reaction Hf(CH3O)(MeCp)2(CH3)* → Hf(MeCp)2(CH3)* + CH3O* on Hf/N-terminated HfN(100); rev-vdW-DF2; Hf-O distance in the transition state (breaking bond): 3.51 Å; magnitude of the transition state's imaginary frequency (rigid slab): 97 cm-1; net Bader charge on the adsorbate in the transition state: -0.81 e; zero-point correction to the forward barrier: 0.04 eV